Simulation summary

amorphous GaZnO_x (Ga/Zn = 5/1), Ga atom (bonded to 4 O; 3.56 Å from the defect) at an O vacancy with one H 2.2 Å away (charge -1; as H on metal; the missing O was bonded to 2 Ga and 1 Zn; the metals nearest to the vacant site are Ga at 1.6 Å, Ga at 1.7 Å, Zn at 2.4 Å, Ga at 3.0 Å and Ga at 3.1 Å) / LAK on r²SCAN geometries (remark: such values missed their lab check; a learned potential made the glass; metals trap two of the electrons) / quadrupole coupling C_Q of ⁷¹Ga -12.1 MHz